## ordered In0.75Al0.25Sb0.75P0.25 [P3m1]
DFT (r2SCAN) results
density of states within about 0.2 eV of the Fermi energy: 0.033 states/eV per atom

## ordered Hf0.5Zr0.5S1.75Se0.25 [P3m1], +1% uniaxial strain along [0001]
mTASK results
reciprocal of the direction-averaged inverse hole effective mass: 0.369 m_0

## C6H2Al2Cl2O4 [P-1]
r2SCAN+D3(BJ) results
heat of formation: -1.02 eV atom⁻¹

## Pt4TiSSe9 [P3m1]
rVV10 results
remark: without LO-TO splitting
top zone-centre optical mode: 278 1/cm